DFT results

Calculations on the Mn-P complex formed by replacing two Cu atoms with one Mn and one P in Cu (Fm-3m, #225) (supercell of 108 sites, pair distance 4.41 Å, ideal sites 4.37 Å apart, 2 shared host neighbours) with DFT-r2SCAN (remark: this method missed its lab check on indium's pairs in Cu and Ag) yield a pair binding energy (positive when binding is favorable) of 0.003 eV. Calculations on a pair of substitutional ruthenium (replacing copper) and interstitial carbon atoms in CuAl2 (I4/mcm, #140) (structure: θ phase, supercell size: 96 sites) with RPBE on rescaled r²SCAN geometries (remark: not checked against measurements) yield a maximum binding energy among the configurations examined (attraction positive) of 0.127 eV. With DFT-r2SCAN, we obtain for the Al-S pair (Al on Mo's site and S on Mo's site) in Mo (Im-3m) (108-site supercell, 4.62 Å apart, on lattice sites 4.46 Å apart, sharing 2 host neighbours) (remark: this method missed its lab check on indium's pairs in Cu and Ag; may not be converged with the k-mesh) a pair binding energy (positive when binding is favorable) of 0.000 eV. Calculations on the defect complex of Mn_Al with off-centre O_Ni in NiAl (Pm-3m, #221) (CsCl-type, supercell with 108 lattice sites, 2.11 Å apart after relaxation, sites 2.48 Å apart in the perfect lattice, 3 host neighbours in common, O next to 3 Al and 1 Ni atoms) with DFT-r2SCAN (remark: not checked against measurements; may include binding to the vacancy beside O) yield a pair binding energy (positive when binding is favorable) of 0.152 eV. Calculations on the Al-S complex formed by replacing two Ru atoms with one Al and one S in Ru (P63/mmc, #194) (supercell of 96 sites, pair distance 3.02 Å, ideal sites 2.65 Å apart, 2 shared host neighbours) with PBEsol on rescaled r²SCAN geometries (remark: the same calculation in r2SCAN missed its lab check on indium's pairs in Cu and Ag; the interaction reaches far, so further shells and periodic images may matter) yield a pair binding energy (positive when binding is favorable) of 0.334 eV. With r²SCAN+rVV10, we obtain for one Na atom on free-standing pristine graphene sheet under 4% biaxial tension (remark: this method missed its lab check) an adsorption energy at the most stable site, relative to the isolated atom (positive = bound) of 1.32 eV, an energy at the penetration transition state, referenced to the free atom of 10.99 eV, an energy at the most stable site relative to bulk Na of -0.19 eV and a formation energy of the pass-through transition state, referenced to bulk Na of 12.12 eV. Calculations on the interstitial O-O pair in W (Im-3m, #229) (periodic simulation cell of 108 sites) with DFT-r2SCAN (remark: not checked against measurements; the interaction reaches far, so further shells and periodic images may matter) yield a maximum binding energy among the configurations examined (attraction positive) of 1.414 eV. Calculations on a pair of substitutional molybdenum (replacing aluminum) and interstitial hydrogen atoms in Al (Fm-3m, #225) (108-site supercell, pair separation 3.40 Å, 2 common host neighbors, H coordinated by 4 Al) with PBEsol on rescaled r²SCAN geometries (remark: not checked against measurements) yield a pair binding energy (positive when binding is favorable) of 0.079 eV. With rev-vdW-DF2 on r²SCAN+rVV10 geometries, we obtain for one strontium atom on an unsupported 1T-phase HfS2 monolayer with one sulfur vacancy on the upper side (remark: the same calculation in r2SCAN+rVV10 missed its lab check) an adsorption energy at the most stable site, relative to the isolated atom (positive = bound) of 3.12 eV and an energy at the most stable site relative to an adatom on the pristine sheet of 0.27 eV. Calculations on the Mn-C pair (Mn on Co's site and interstitial C) in Co (Fm-3m) (108-site supercell, 3.96 Å apart, sharing 1 host neighbour, C beside 6 Co, antiparallel moments) with PBEsol on rescaled r²SCAN geometries (remark: not checked against measurements) yield a pair binding energy (positive when binding is favorable) of -0.017 eV. With PBEsol on rescaled r²SCAN geometries, we obtain for the Al-C pair (Al on Si's site and C off-centre on a vacant Ni site) in NiSi (Pnma) (MnP type structure, 96-site supercell, 2.02 Å apart, on lattice sites 2.26 Å apart, sharing 1 host neighbour, C beside 3 Si and 1 Ni) (remark: not checked against measurements; may include binding to the vacancy beside C; the interaction reaches far, so further shells and periodic images may matter) a pair binding energy (positive when binding is favorable) of 0.239 eV. With rev-vdW-DF2 on r²SCAN+rVV10 geometries, we obtain for one V atom on free-standing monolayer 1H-MoS2 with two neighbouring empty S columns (remark: the same calculation in r2SCAN+rVV10 missed its lab check; at its deepest site the atom has taken the place of one S, which it pushed off) an adsorption energy at the most stable site, relative to the isolated atom (positive = bound) of 5.10 eV and an energy at the most stable site relative to an adatom on the pristine sheet of -2.44 eV.